{"formula": "Ge1 Pd6 Si2", "sg": "P-6, no. 174", "case": "[0001] axis strained uniaxially by -0.75%", "xc": "DFT (PBE)", "average transverse strain [%]": 0.297}
{"formula": "In2 N4 Sc1 Y1", "sg": "Fmmm, no. 69", "case": "[010] axis strained uniaxially by +3%", "xc": "GLLB-SC", "theoretical band gap [eV]": 2.00}
{"formula": "Be1 Cd2 S3", "sg": "P3m1, no. 156", "xc": "DFT (PBEsol)", "remark": "without LO-TO splitting", "maximum zone-center phonon frequency (no LO-TO splitting) [cm⁻¹]": 597}
{"formula": "Au1 Pb4", "sg": "Ccce, no. 68", "xc": "DFT (r2SCAN)", "density of electronic states g(E) within roughly 0.2 eV on either side of the Fermi level [states/eV per atom]": 0.476}
{"formula": "Ge2 Sb1 Sc1 Se5", "sg": "P3m1, no. 156", "case": "[1-100] axis strained uniaxially by -3%", "xc": "DFT-LDA", "strain-induced change in total energy [meV atom⁻¹]": 5.545, "σ_uniaxial (tensile > 0) [GPa]": -2.552}
{"formula": "Ba3 O9 Sn1 Ti2", "sg": "Cmmm, no. 65", "xc": "WC", "E_form [eV atom⁻¹]": -3.11}
{"formula": "CuVAsO6", "sg": "Cc", "xc": "DFT (PBEsol)", "average Cu-site bond length (6 nearest neighbors) [Å]": 2.045}
{"formula": "Mn3Fe2RuAs3", "sg": "Amm2", "case": "+1.6% uniaxial strain along [100]", "xc": "DFT (PBE)", "average transverse strain [%]": -0.677}
{"formula": "W2Mo2Se3Te5", "sg": "Pm", "case": "+3.38% shear strain between [100] and [010]", "xc": "rev-vdW-DF2", "density of electronic states g(E) within roughly 0.4 eV on either side of the Fermi level [states/eV per atom]": 0.304}
{"formula": "cubic NaTaO3", "sg": "Pm-3m", "xc": "DFT (PBE)", "theoretical minimum direct energy gap [eV]": 3.124, "expt.": "NaTaO3 (perovskite, Pnma): band gap 4.0 eV (approximate)"}
{"formula": "tetragonal rutile tin(IV) oxide", "case": "[100]–[001] shear strain: +1.2%", "xc": "DFT (PBEsol)", "strain-induced change in total energy [meV atom⁻¹]": 0.493, "stress in shear [GPa]": 1.069}
{"formula": "Fe3Co2Ni7", "sg": "Pmmm", "case": "-1% biaxial strain in the (001) plane", "xc": "EAM (force field)", "V/N [Å^3/atom]": 11.1}
{"formula": "Al1 As2 In2 Sb1", "sg": "P3m1, no. 156", "xc": "PET-OMAD-S (machine-learned potential)", "wavenumber of the lowest-lying optical phonon at the Brillouin zone centre (negative if imaginary) [cm⁻¹]": 35.80}
{"formula": "ordered Ga0.5Al0.5N", "sg": "Cm, no. 8", "case": "biaxial ε_∥ = -2%, (010) plane", "xc": "HSE06@PBE", "theoretical band gap [eV]": 4.20}
{"formula": "Mo3 Nb1 W1", "sg": "Fmm2, no. 42", "case": "biaxial ε_∥ = +2%, (001) plane", "xc": "revPBE", "remark": "doubtful", "strain-induced change in total energy [meV atom⁻¹]": 15.46}
{"formula": "lead zirconate titanate 50/50 (Pb2ZrTiO6)", "sg": "I4mm, no. 107", "xc": "DFT (r2SCAN)", "theoretical minimum direct energy gap [eV]": 3.035}